Relaxed structures from a DFT study of SiH2CH3 adsorbed on Si-terminated CoSi2(111) precovered with 4.0 (Cp) per nm²

They can include metastable forms and reference structures, such as a clean host or a free molecule. Learned potentials proposed many of the starting structures, and made any amorphous part.

A slab (C31Co48H35Si97), relaxed in rev-vdW-DF2 with the first 72 atoms held:
211
Lattice="13.1029 0 0 -6.5515 11.3475 0 0 0 30" pbc="T T F"
Si 4.368 0 6
Si 10.919 0 6
Si 1.092 1.891 6
Si 7.643 1.891 6
Si -2.184 3.783 6
Si 4.368 3.783 6
Si 1.092 5.674 6
Si 7.643 5.674 6
Si -2.184 7.565 6
Si 4.368 7.565 6
Si -5.46 9.456 6
Si 1.092 9.456 6
Co 2.184 0 6.772
Co 8.735 0 6.772
Co -1.092 1.891 6.772
Co 5.46 1.891 6.772
Co 2.184 3.783 6.772
Co 8.735 3.783 6.772
Co -1.092 5.674 6.772
Co 5.459 5.674 6.772
Co -4.368 7.565 6.772
Co 2.184 7.565 6.772
Co -1.092 9.456 6.772
Co 5.459 9.456 6.772
Si 0 0 7.544
Si 6.551 0 7.544
Si 3.276 1.891 7.544
Si 9.827 1.891 7.544
Si 0 3.783 7.544
Si 6.551 3.783 7.544
Si -3.276 5.674 7.544
Si 3.276 5.674 7.544
Si 0 7.565 7.544
Si 6.551 7.565 7.544
Si -3.276 9.456 7.544
Si 3.276 9.456 7.544
Si 2.184 0 9.088
Si 8.735 0 9.088
Si -1.092 1.891 9.088
Si 5.46 1.891 9.088
Si 2.184 3.783 9.088
Si 8.735 3.783 9.088
Si -1.092 5.674 9.088
Si 5.459 5.674 9.088
Si -4.368 7.565 9.088
Si 2.184 7.565 9.088
Si -1.092 9.456 9.088
Si 5.459 9.456 9.088
Co 0 0 9.861
Co 6.551 0 9.861
Co 3.276 1.891 9.861
Co 9.827 1.891 9.861
Co 0 3.783 9.861
Co 6.551 3.783 9.861
Co -3.276 5.674 9.861
Co 3.276 5.674 9.861
Co 0 7.565 9.861
Co 6.551 7.565 9.861
Co -3.276 9.456 9.861
Co 3.276 9.456 9.861
Si 4.368 0 10.633
Si 10.919 0 10.633
Si 1.092 1.891 10.633
Si 7.643 1.891 10.633
Si -2.184 3.783 10.633
Si 4.368 3.783 10.633
Si 1.092 5.674 10.633
Si 7.643 5.674 10.633
Si -2.184 7.565 10.633
Si 4.368 7.565 10.633
Si -5.46 9.456 10.633
Si 1.092 9.456 10.633
Si 6.552 0.012 12.165
Si 13.093 0.001 12.17
Si 3.254 1.879 12.18
Si 9.851 1.91 12.178
Si 0.01 3.779 12.177
Si 6.534 3.785 12.168
Si -3.249 5.676 12.19
Si 3.247 5.674 12.178
Si 0.001 7.588 12.171
Si 6.533 7.556 12.166
Si -3.272 9.438 12.166
Si 3.273 9.491 12.174
Co 7.655 1.902 12.92
Co 1.053 5.689 12.948
Co 7.643 5.668 12.928
Co 4.342 7.571 12.947
Co 7.644 9.447 12.92
Co 1.085 9.484 12.935
Co -2.174 11.32 12.948
Co 10.931 0.039 13.005
Co 1.054 1.885 12.986
Co -2.142 3.784 12.986
Co 4.344 3.783 12.957
Co -2.152 7.581 12.981
Si 5.457 1.891 13.627
Si 5.458 9.451 13.621
Si -4.373 11.33 13.626
Si 8.747 0.035 13.722
Si 2.166 3.779 13.684
Si 8.748 3.798 13.668
Si 5.446 5.672 13.654
Si 2.175 7.575 13.689
Si 8.734 7.556 13.669
Si -1.084 1.899 13.834
Si -1.097 5.691 13.783
Si -1.088 9.47 13.773
Si 7.622 2.003 15.215
Si 1.111 5.655 15.232
Si 7.569 5.654 15.249
Si 7.632 9.368 15.238
Si 1.116 9.506 15.171
Si 4.318 -0.001 15.264
Si 10.921 0.041 15.34
Si 1.09 1.845 15.331
Si -2.163 3.776 15.281
Si 4.267 7.511 15.294
Si -2.212 7.616 15.262
Si 4.34 3.787 15.359
Co 5.451 1.897 15.879
Co 5.408 5.666 15.921
Co 5.421 9.414 15.866
Co -4.398 11.277 15.87
Co 2.161 3.775 15.961
Co 8.753 3.821 15.955
Co 8.735 7.516 15.954
Co 2.093 7.58 16.007
Co 8.702 0.065 16.057
Co -1.138 5.702 16.223
Co -1.055 9.489 16.233
Co -1.07 1.925 16.338
Si 6.547 0.118 16.474
Si -0.01 7.531 16.496
Si 9.785 1.955 16.636
Si 0.08 3.858 16.618
Si 9.752 5.688 16.643
Si 3.335 9.463 16.641
Si 3.288 1.857 16.747
Si 6.5 7.559 16.654
Si -3.338 9.463 16.735
Si 6.583 11.187 16.705
Si 6.544 3.804 16.832
Si 3.214 5.692 16.838
C 1.276 8.219 17.967
C -0.184 8.762 18.05
C -0.16 10.226 18.046
C 1.308 10.709 17.979
C 8.926 7.153 18.056
C 2.177 9.452 18.169
C -0.499 1.576 18.332
C 7.428 7.253 18.387
H 1.964 0.964 18.47
C 11.182 1.808 18.53
Si -1.25 5.282 18.506
C -3.581 8.52 18.471
C 12.865 0.133 18.631
H 7.985 1.803 18.573
C 2.927 1.451 18.668
H 0.243 2.308 18.652
H 7.021 6.294 18.737
H 9.336 6.368 18.737
H 5.091 7.344 18.747
H 1.455 7.426 18.699
H 8.011 0.105 18.76
H 10.82 2.791 18.835
C 6.485 3.47 18.824
C 3.409 5.827 18.824
H -0.834 8.293 18.788
H -0.782 10.736 18.783
H 5.548 2.888 18.852
H -0.217 4.199 18.868
H -2.519 4.545 18.864
H 3.985 4.882 18.905
H -2.576 8.451 18.902
C 10.639 0.582 19.101
C 7.689 2.67 19.149
H -2.505 10.895 19.128
C 5.041 10.959 19.13
H 2.199 3.49 19.226
H 2.638 9.43 19.17
H -5.891 11.209 19.192
C 4.221 6.981 19.28
C 3.849 0.575 19.412
C 7.363 8.355 19.37
C -4.586 9.056 19.416
H 9.621 0.478 19.461
C 2.829 2.657 19.502
H 4.891 9.931 19.452
C 6.515 4.552 19.84
H 1.494 5.061 19.847
C 2.31 5.778 19.836
H 5.724 5.279 20.002
H 6.477 8.58 19.963
H -4.401 9.929 20.045
C -1.108 6.351 20.083
C 8.367 3.248 20.184
H -0.187 6.938 20.178
H -1.98 7.009 20.214
C 3.705 7.489 20.435
C 4.288 1.229 20.527
C 3.655 2.536 20.58
H 9.302 2.898 20.62
C 7.627 4.412 20.621
C 2.524 6.731 20.788
H -1.128 5.62 20.908
H 4.105 8.324 21.012
H 4.988 0.843 21.269
H 3.827 3.289 21.349
H 7.904 5.057 21.456
H 1.901 6.909 21.664

A slab (C31Co48H35Si97), relaxed in rev-vdW-DF2 with the first 72 atoms held:
211
Lattice="13.1029 0 0 -6.5515 11.3475 0 0 0 30" pbc="T T F"
Si 4.368 0 6
Si 10.919 0 6
Si 1.092 1.891 6
Si 7.643 1.891 6
Si -2.184 3.783 6
Si 4.368 3.783 6
Si 1.092 5.674 6
Si 7.643 5.674 6
Si -2.184 7.565 6
Si 4.368 7.565 6
Si -5.46 9.456 6
Si 1.092 9.456 6
Co 2.184 0 6.772
Co 8.735 0 6.772
Co -1.092 1.891 6.772
Co 5.46 1.891 6.772
Co 2.184 3.783 6.772
Co 8.735 3.783 6.772
Co -1.092 5.674 6.772
Co 5.459 5.674 6.772
Co -4.368 7.565 6.772
Co 2.184 7.565 6.772
Co -1.092 9.456 6.772
Co 5.459 9.456 6.772
Si 0 0 7.544
Si 6.551 0 7.544
Si 3.276 1.891 7.544
Si 9.827 1.891 7.544
Si 0 3.783 7.544
Si 6.551 3.783 7.544
Si -3.276 5.674 7.544
Si 3.276 5.674 7.544
Si 0 7.565 7.544
Si 6.551 7.565 7.544
Si -3.276 9.456 7.544
Si 3.276 9.456 7.544
Si 2.184 0 9.088
Si 8.735 0 9.088
Si -1.092 1.891 9.088
Si 5.46 1.891 9.088
Si 2.184 3.783 9.088
Si 8.735 3.783 9.088
Si -1.092 5.674 9.088
Si 5.459 5.674 9.088
Si -4.368 7.565 9.088
Si 2.184 7.565 9.088
Si -1.092 9.456 9.088
Si 5.459 9.456 9.088
Co 0 0 9.861
Co 6.551 0 9.861
Co 3.276 1.891 9.861
Co 9.827 1.891 9.861
Co 0 3.783 9.861
Co 6.551 3.783 9.861
Co -3.276 5.674 9.861
Co 3.276 5.674 9.861
Co 0 7.565 9.861
Co 6.551 7.565 9.861
Co -3.276 9.456 9.861
Co 3.276 9.456 9.861
Si 4.368 0 10.633
Si 10.919 0 10.633
Si 1.092 1.891 10.633
Si 7.643 1.891 10.633
Si -2.184 3.783 10.633
Si 4.368 3.783 10.633
Si 1.092 5.674 10.633
Si 7.643 5.674 10.633
Si -2.184 7.565 10.633
Si 4.368 7.565 10.633
Si -5.46 9.456 10.633
Si 1.092 9.456 10.633
Si 6.553 0.011 12.166
Si 3.281 1.88 12.175
Si 9.857 1.89 12.171
Si 0.006 3.764 12.178
Si 6.561 3.799 12.171
Si -3.259 5.686 12.183
Si 3.255 5.663 12.172
Si -0.03 7.573 12.178
Si 6.533 7.56 12.179
Si -3.277 9.445 12.169
Si 3.262 9.483 12.173
Si 6.549 11.325 12.174
Co 7.664 1.895 12.923
Co -2.166 3.784 12.94
Co 1.059 5.677 12.937
Co 4.337 7.567 12.923
Co 1.068 9.469 12.925
Co 10.929 0.008 12.999
Co 1.087 1.869 12.95
Co 4.371 3.785 12.958
Co 7.66 5.7 12.958
Co -2.199 7.586 13.008
Co 7.653 9.416 12.968
Co -2.169 11.32 12.96
Si 5.475 1.894 13.638
Si 5.445 9.442 13.649
Si -4.367 11.328 13.629
Si 8.749 0.018 13.715
Si 2.185 3.772 13.657
Si 8.755 3.791 13.662
Si -1.101 5.678 13.739
Si 5.453 5.683 13.654
Si 2.17 7.566 13.674
Si -1.075 1.896 13.752
Si 8.731 7.561 13.802
Si -1.099 9.466 13.774
Si 7.657 1.961 15.228
Si -2.152 3.741 15.237
Si 1.12 5.634 15.222
Si 4.278 7.524 15.241
Si 1.102 9.481 15.157
Si 4.319 0.044 15.27
Si 10.917 0.079 15.348
Si 1.108 1.894 15.292
Si 7.629 5.669 15.271
Si -2.248 7.629 15.292
Si 7.648 9.422 15.291
Si 4.39 3.807 15.358
Co 2.137 0.006 15.879
Co 5.479 1.908 15.895
Co 2.211 3.788 15.928
Co 8.766 3.776 15.94
Co 5.471 5.702 15.921
Co 5.431 9.422 15.907
Co 8.684 0.01 16.033
Co 2.12 7.561 15.989
Co -1.105 5.71 16.117
Co -1.033 1.982 16.153
Co -1.084 9.483 16.228
Co -4.354 7.569 16.275
Si 0.007 7.54 16.442
Si 6.546 0.101 16.476
Si 9.817 5.582 16.525
Si 0.121 3.838 16.646
Si 6.486 7.566 16.59
Si 3.326 9.457 16.644
Si 6.533 11.253 16.73
Si 3.314 1.928 16.807
Si 9.784 1.884 16.802
Si 6.584 3.818 16.813
Si 3.273 5.688 16.791
Si -3.311 9.587 16.771
C 1.216 8.168 17.963
C -0.243 8.722 18.04
C -0.214 10.185 18.047
C 1.262 10.666 17.979
C 12.013 1.723 18.205
C -3.663 7.801 18.232
C 2.126 9.399 18.151
Si -1.178 5.207 18.327
H 0.118 4.179 18.373
H -2.853 7.09 18.403
C 8.051 7.441 18.438
H 2.88 0.402 18.52
C 12.633 0.372 18.559
C 10.542 1.664 18.613
H 7.775 6.398 18.609
H 8.015 0.065 18.747
C 3.204 1.439 18.744
H -0.587 2.536 18.742
H -2.209 4.209 18.749
H 1.401 7.37 18.688
H 4.929 7.507 18.74
H -0.927 8.241 18.742
C -3.478 9.205 18.73
H 7.627 1.743 18.846
C 6.487 3.695 18.792
H 4.186 4.887 18.804
C 3.492 5.748 18.752
H -0.871 10.668 18.776
H 5.457 3.295 18.865
H 0.462 0.449 19.131
H 2.594 9.365 19.145
H 10.191 2.55 19.158
C 7.458 8.529 19.215
H -2.552 9.477 19.248
H 5.387 1.043 19.289
H 1.185 2.348 19.294
C 7.471 2.713 19.304
C 4.132 6.987 19.266
C 5.005 11.002 19.281
C 10.425 0.391 19.351
C -4.738 9.529 19.393
C 4.419 1.417 19.6
C 2.199 2.116 19.603
H 6.447 8.51 19.609
H 1.742 4.636 19.681
C 6.662 4.856 19.7
C 2.4 5.496 19.731
H 6.039 5.745 19.689
H 5.13 10.026 19.747
H 9.542 0.094 19.919
C -0.924 6.097 19.99
H -0.114 6.829 20.042
H -4.902 10.446 19.957
H -1.875 6.576 20.28
C 8.141 3.241 20.366
C 3.527 7.365 20.426
C 7.632 4.574 20.616
H -0.722 5.307 20.73
C 2.46 6.429 20.724
C 4.143 1.992 20.804
C 2.76 2.424 20.805
H 8.925 2.753 20.945
H 3.783 8.233 21.036
H 7.959 5.233 21.421
H 4.852 2.135 21.619
H 2.268 2.939 21.63
H 1.814 6.476 21.601

A slab (C31Co48H35Si97), relaxed in rev-vdW-DF2 with the first 72 atoms held:
211
Lattice="13.1029 0 0 -6.5515 11.3475 0 0 0 30" pbc="T T F"
Si 4.368 0 6
Si 10.919 0 6
Si 1.092 1.891 6
Si 7.643 1.891 6
Si -2.184 3.783 6
Si 4.368 3.783 6
Si 1.092 5.674 6
Si 7.643 5.674 6
Si -2.184 7.565 6
Si 4.368 7.565 6
Si -5.46 9.456 6
Si 1.092 9.456 6
Co 2.184 0 6.772
Co 8.735 0 6.772
Co -1.092 1.891 6.772
Co 5.46 1.891 6.772
Co 2.184 3.783 6.772
Co 8.735 3.783 6.772
Co -1.092 5.674 6.772
Co 5.459 5.674 6.772
Co -4.368 7.565 6.772
Co 2.184 7.565 6.772
Co -1.092 9.456 6.772
Co 5.459 9.456 6.772
Si 0 0 7.544
Si 6.551 0 7.544
Si 3.276 1.891 7.544
Si 9.827 1.891 7.544
Si 0 3.783 7.544
Si 6.551 3.783 7.544
Si -3.276 5.674 7.544
Si 3.276 5.674 7.544
Si 0 7.565 7.544
Si 6.551 7.565 7.544
Si -3.276 9.456 7.544
Si 3.276 9.456 7.544
Si 2.184 0 9.088
Si 8.735 0 9.088
Si -1.092 1.891 9.088
Si 5.46 1.891 9.088
Si 2.184 3.783 9.088
Si 8.735 3.783 9.088
Si -1.092 5.674 9.088
Si 5.459 5.674 9.088
Si -4.368 7.565 9.088
Si 2.184 7.565 9.088
Si -1.092 9.456 9.088
Si 5.459 9.456 9.088
Co 0 0 9.861
Co 6.551 0 9.861
Co 3.276 1.891 9.861
Co 9.827 1.891 9.861
Co 0 3.783 9.861
Co 6.551 3.783 9.861
Co -3.276 5.674 9.861
Co 3.276 5.674 9.861
Co 0 7.565 9.861
Co 6.551 7.565 9.861
Co -3.276 9.456 9.861
Co 3.276 9.456 9.861
Si 4.368 0 10.633
Si 10.919 0 10.633
Si 1.092 1.891 10.633
Si 7.643 1.891 10.633
Si -2.184 3.783 10.633
Si 4.368 3.783 10.633
Si 1.092 5.674 10.633
Si 7.643 5.674 10.633
Si -2.184 7.565 10.633
Si 4.368 7.565 10.633
Si -5.46 9.456 10.633
Si 1.092 9.456 10.633
Si 6.561 0.007 12.163
Si 3.294 1.887 12.165
Si 9.861 1.907 12.17
Si 0.016 3.786 12.175
Si 6.569 3.784 12.176
Si -3.262 5.694 12.176
Si 3.251 5.651 12.178
Si -0.024 7.578 12.184
Si 6.546 7.554 12.174
Si -3.264 9.421 12.174
Si 3.261 9.467 12.169
Si 6.547 11.322 12.173
Co 1.107 1.88 12.916
Co -2.154 3.821 12.945
Co 4.342 7.557 12.904
Co 1.082 9.48 12.938
Co -2.169 11.322 12.933
Co 7.683 1.873 12.954
Co 4.377 3.777 12.97
Co 1.057 5.684 12.966
Co 7.662 5.698 12.96
Co -2.19 7.55 13.043
Co 7.66 9.407 12.976
Co 4.345 11.343 12.985
Si 5.479 1.88 13.63
Si 8.759 3.794 13.632
Si 5.453 9.438 13.624
Si -4.365 11.331 13.596
Si -1.071 1.901 13.658
Si 2.187 3.781 13.681
Si 5.463 5.673 13.661
Si 2.167 7.566 13.677
Si -1.105 9.453 13.742
Si 8.742 0.011 13.785
Si -1.083 5.693 13.82
Si -4.355 7.549 13.82
Si 4.328 0.056 15.236
Si 1.145 1.899 15.242
Si -2.155 3.805 15.24
Si 4.361 7.505 15.184
Si 1.065 9.471 15.177
Si 10.944 0.097 15.296
Si 7.671 1.92 15.269
Si 1.141 5.721 15.287
Si 7.631 5.679 15.281
Si -5.419 9.406 15.302
Si 4.369 3.812 15.381
Si -2.193 7.599 15.368
Co 2.169 0.005 15.836
Co 5.489 1.913 15.887
Co -1.031 1.957 15.939
Co 8.746 3.782 15.882
Co 5.471 5.694 15.939
Co 5.457 9.451 15.883
Co 2.18 3.81 15.956
Co 2.204 7.628 15.991
Co -1.082 9.502 16.093
Co 8.722 0.002 16.252
Co -1.069 5.667 16.275
Co -4.337 7.523 16.302
Si 3.343 9.442 16.424
Si 6.487 0.065 16.503
Si 0.077 3.751 16.623
Si 6.473 7.574 16.619
Si 9.857 1.961 16.73
Si 9.811 5.529 16.699
Si 0.013 7.539 16.686
Si -3.276 9.577 16.743
Si 6.557 11.303 16.686
Si 3.307 1.928 16.775
Si 6.59 3.826 16.818
Si 3.28 5.709 16.801
C 2.15 8.69 17.932
C -0.809 2.199 17.991
C -0.055 9.857 18.014
C 2.389 10.22 18.03
C 1.089 10.914 18.088
C 0.649 8.5 18.193
C -3.916 7.879 18.254
C -0.212 0.851 18.427
C 10.823 2.186 18.432
H 9.999 5.264 18.432
C 7.74 7.615 18.374
Si -1.448 5.604 18.492
H 2.639 0.558 18.55
H -0.284 2.984 18.594
H 2.783 8.148 18.635
C 3.235 1.471 18.726
H 8.229 1.966 18.734
H 7.46 6.612 18.728
H -3.234 7.145 18.663
C -3.659 9.293 18.686
H 3.17 10.555 18.716
H 0.794 0.957 18.843
H 10.462 3.151 18.809
C 6.659 3.6 18.799
C 3.332 5.7 18.776
H -0.818 10.034 18.779
H 7.537 0.333 18.863
H 5.743 2.983 18.893
H 3.824 4.707 18.863
H 5.235 0.445 19.081
H 5.095 7.096 19.122
C 7.195 8.807 19.053
C 7.861 2.852 19.236
H 0.512 8.104 19.208
C -4.937 9.739 19.242
H -1.123 4.396 19.32
H 6.148 8.915 19.334
H -2.76 9.515 19.274
C 11.904 0.345 19.413
C 10.778 1.092 19.431
H 1.611 2.909 19.418
H 1.247 4.985 19.353
C 4.481 1.128 19.454
C 4.138 6.733 19.483
C 2.561 2.432 19.632
C 2.076 5.654 19.573
C 6.614 4.737 19.745
H -1.552 7.895 19.733
H 5.798 5.442 19.814
H -5.071 10.684 19.763
C -1.454 6.828 19.955
H 5.524 10.82 20.045
H 9.919 0.908 20.081
C 8.449 3.49 20.289
H -0.511 6.669 20.496
C 4.523 1.812 20.633
C 7.662 4.659 20.614
H -2.275 6.528 20.626
C 2.189 6.484 20.65
C 3.473 7.157 20.595
C 3.333 2.634 20.737
H 9.357 3.183 20.809
H 3.821 7.907 21.306
H 5.334 1.784 21.361
H 7.863 5.347 21.436
H 1.451 6.625 21.44
H 3.109 3.317 21.556
